Crystal & Functional & Remark & Rate constant k$_{hop}$(25 °C) per path, easiest direction [s⁻¹] & Rate constant k$_{hop}$(100 °C) per path, easiest direction [s⁻¹] & Rate constant k$_{hop}$(250 °C) per path, easiest direction [s⁻¹] & Rate constant k$_{hop}$(400 °C) per path, easiest direction [s⁻¹] \\
\hline
a single Cl adatom on Fe(100) & transition-state theory on RPBE & the same calculation in r2SCAN+rVV10 missed its lab check on barriers; only a scale, as the barrier is under 3 kT & 2.2e+11 & 3.5e+11 & 6e+11 & 8.1e+11 \\